First-principles data

We ran LAK on r2SCAN geometries on a Zn atom (bonded to 3 O at 1.84 to 1.95 Å) in reduced-density amorphous InGaZnO4 (ρ = 5.24 g cm⁻³) (pristine, quenched model 5) (remark: such values missed their lab check; a learned potential made the glass) and found that its QCC C_Q for Zn-67 is 52.3 MHz.